First-principles data

At the r2SCAN+U+rVV10 level, MgCoBr4 [C2/m] shows an antiferromagnetic transition temperature of 2.9 K, a T_MF of 10 K and an asymptotic Curie temperature of -4.6 K.